DFT results

Compound & Symmetry & Method & Offset of the smallest direct gap above the band gap from the HSE06 hybrid functional with spin-orbit interaction [eV] & HSE06 VBM valley splitting [meV] \\
\hline
tetragonal lead bismuth oxybromide (PbBiO₂Br) & #99 & HSE06 with spin-orbit coupling & 0.39 & 139 \\
orthorhombic HTeO₂F & #19 & HSE06 with spin-orbit coupling & 0.05 & 20 \\